Simulation summary

| crystal | space group | case | theory | remark | result | expt. |
|---|---|---|---|---|---|---|
| In1 Li1 Mg1 Ni1 | No. 119 | - | DFT-PBEsol | - | electronic DOS in a window of about ±0.4 eV centered on the Fermi energy 0.401 states/eV per atom; enthalpy of mixing ΔH_mix from the Fm-3m end members MgNi2In and MgLi2In -36.92 meV/atom | - |
| Al2 Au2 Eu1 K1 | No. 8 | Li_Au defect (7-fold site), with 25% lithium | DFT-PBE | doubtful | electronic DOS in a window of about ±0.4 eV centered on the Fermi energy 0.939 states/eV per atom; spin polarization near the Fermi level 57.41 % | - |
| L10 NiFe | - | with +0.75% equibiaxial strain applied parallel to (001) | DFT-PBEsol | - | electronic DOS in a window of about ±0.4 eV centered on the Fermi energy 0.795 states/eV per atom; spin polarization near the Fermi level -37.28 %; maximum site-projected spin moment 2.596 μ_B | unstrained Fe0.5Ni0.5 (alloy, Fm-3m): ordered moment = 2.6 μB (for Fe, neutron diffraction and magnetometry) |
| Nb2 Se3 | No. 2 | - | GFN1-xTB (tight binding) | - | electronic DOS in a window of about ±0.4 eV centered on the Fermi energy 1.284 states/eV per atom | - |
| Mo1 Nb1 S4 | No. 187 | Mo_Nb^{0} defect, periodic cell with 24 atoms | r²SCAN+rVV10 | doubtful | electronic DOS in a window of about ±0.4 eV centered on the Fermi energy 0.282 states/eV per atom | - |
| Nb2InC MAX phase | No. 194 | - | DFT-r2SCAN | - | electronic DOS in a window of about ±0.4 eV centered on the Fermi energy 0.428 states/eV per atom | - |
| In1 W3 | No. 225 | - | DFT-PBE | - | electronic DOS in a window of about ±0.4 eV centered on the Fermi energy 0.822 states/eV per atom; Voigt–Reuss–Hill shear modulus 48.15 GPa; Hill-averaged Young's modulus 135.1 GPa; highest phonon frequency at q = 0 for the cell used in the calculation 196.4 1/cm | - |
| IrPdGe | P4/nmm | - | RPBE | doubtful: the average over energy may be far from the value at the Fermi level itself, and can even change the other way | electronic DOS in a window of about ±0.4 eV centered on the Fermi energy 0.674 states/eV per atom | - |
| Al1 Mo6 Pt1 | No. 200 | Al_Pt^{0} defect, periodic cell with 32 atoms | AM05 | - | electronic DOS in a window of about ±0.4 eV centered on the Fermi energy 0.666 states/eV per atom | - |
| Li3 Pt3 Sn1 Zn1 | No. 25 | - | DFT-r2SCAN | - | electronic DOS in a window of about ±0.4 eV centered on the Fermi energy 0.370 states/eV per atom | - |
| Ti4Ge3Si5 | C2 | neutral Ti-on-Ge antisite (site 3 of 3), 36-atom cell | DFT-PBEsol | - | electronic DOS in a window of about ±0.4 eV centered on the Fermi energy 0.437 states/eV per atom | - |
| Pd2Se3S | Pc | - | DFT (LDA) | doubtful | electronic DOS in a window of about ±0.4 eV centered on the Fermi energy 0.229 states/eV per atom | - |
| TaMoS4 | P-6m2 | N substituting for S (next to 3 Ta), 1 in 16 | rev-vdW-DF2 | - | electronic DOS in a window of about ±0.4 eV centered on the Fermi energy 0.334 states/eV per atom | - |
| C7 Ge1 Si8 | No. 6 | - | DFT-r2SCAN | - | electronic DOS in a window of about ±0.4 eV centered on the Fermi energy 0.072 states/eV per atom | - |
| Ge1 Pt8 Si3 | No. 12 | V_Si^{0} defect (site 2 of 2), periodic cell with 24 atoms | DFT-r2SCAN | - | electronic DOS in a window of about ±0.4 eV centered on the Fermi energy 0.305 states/eV per atom | - |
| cubic Laves phase ZrV2 | - | Hf_Zr defect, 1/8 substitution | rev-vdW-DF2 | - | electronic DOS in a window of about ±0.4 eV centered on the Fermi energy 1.619 states/eV per atom | - |
| Ta3CN2 | Imm2 | Si substituting for C (site 2 of 2), 25% Si | DFT-PBE | - | electronic DOS in a window of about ±0.4 eV centered on the Fermi energy 0.412 states/eV per atom | - |
| anti-Th3P4-type La4Sb3 | - | In_Sb defect, 1/12 substitution | DFT (LDA) | - | electronic DOS in a window of about ±0.4 eV centered on the Fermi energy 0.842 states/eV per atom | - |
| Zr2TiWSi8 | C222 | - | DFT-PBE | - | electronic DOS in a window of about ±0.4 eV centered on the Fermi energy 0.309 states/eV per atom | - |
| In3 Mg1 | No. 139 | Cd_In defect (site 1 of 2), 1/27 substitution | DFT-r2SCAN | - | electronic DOS in a window of about ±0.4 eV centered on the Fermi energy 0.418 states/eV per atom | - |
| HfTi2N3 | P-3m1 | neutral Ti vacancy, 24-atom cell | DFT-PBEsol | - | electronic DOS in a window of about ±0.4 eV centered on the Fermi energy 0.332 states/eV per atom | - |
| B1 ZrN | - | V_Zr^{0} defect, periodic cell with 32 atoms | DFT (LDA) | - | electronic DOS in a window of about ±0.4 eV centered on the Fermi energy 0.328 states/eV per atom | - |
| O5 Ru1 W1 | No. 38 | - | DFT-r2SCAN | - | electronic DOS in a window of about ±0.4 eV centered on the Fermi energy 0.243 states/eV per atom | - |
| Al4 Cu1 Pt1 | No. 97 | Cu_Al^{0} defect, periodic cell with 24 atoms | DFT-PBE | - | electronic DOS in a window of about ±0.4 eV centered on the Fermi energy 0.387 states/eV per atom | - |